First-principles data

At the transition-state theory on r2SCAN+rVV10 (no better than guessing on published processes) level, the initial uptake of RuO4 after the inhibitor acetic acid (100 Pa; a full layer wherever it stays) on clean Ru(0001) vs. methylated amorphous SiO2 as a proxy for SiOCH, with Si-CH3 and OH densities of 2.8 and 1.4 nm⁻² (precursor at 10 Pa) (remark: this method missed its lab check on sticking probabilities; first steps on ideal surfaces, not a film's selectivity; one patch of a glass that a learned potential made; the limits are for a further step that takes 1 s or no time; the slab may have a lower form; this approach missed its lab check on selectivity; uptake on Ru(0001) is rough; uptake on SiOCH may be too low) shows a lower limit of log10 of the uptake rate on Ru(0001) over that on SiOCH (150 °C) of 5.3, a lower limit of log10 of the uptake rate on Ru(0001) over that on SiOCH (250 °C) of 4.0, a lower limit of log10 of the uptake rate on Ru(0001) over that on SiOCH (350 °C) of 2.5, a upper limit of log10 of the uptake rate on Ru(0001) over that on SiOCH (150 °C) of 12.5, a upper limit of log10 of the uptake rate on Ru(0001) over that on SiOCH (250 °C) of 9.1 and a upper limit of log10 of the uptake rate on Ru(0001) over that on SiOCH (350 °C) of 8.6.